First-principles data

Compound & Symmetry & System & Functional & Result & experiment \\
\hline
D022 Ga₃Ta & - & - & PBEsol & in-plane ρ0 × λ (⊥ c) 41.07 10⁻¹⁶ Ω m²; ρλ along the c-axis 28.33 10⁻¹⁶ Ω m² & - \\
hexagonal PbTaSe₂ & P-6m2 & pressure: 2 GPa & PBEsol & in-plane ρ0 × λ (⊥ c) 13.57 10⁻¹⁶ Ω m²; ρλ along the c-axis 54.44 10⁻¹⁶ Ω m² & - \\
β-Sn & I41/amd & - & PBEsol & in-plane ρ0 × λ (⊥ c) 7.760 10⁻¹⁶ Ω m²; ρλ along the c-axis 9.223 10⁻¹⁶ Ω m² & - \\
Tl & P63/mmc & - & PBE & in-plane ρ0 × λ (⊥ c) 13.50 10⁻¹⁶ Ω m²; ρλ along the c-axis 9.080 10⁻¹⁶ Ω m²; ν (Hill average) 0.411; longitudinal sound velocity vl (polycrystalline) 1.765 km s⁻¹; polycrystalline shear wave velocity 0.686 km s⁻¹; θD from the mean sound velocity 73.67 K & Poisson's ratio 0.45 (α-Tl, hcp), longitudinal speed of sound 1630 m/s (hcp), transverse speed of sound 480 m/s, Debye temperature 79 K (0 K, calorimetric, low-temperature limit) \\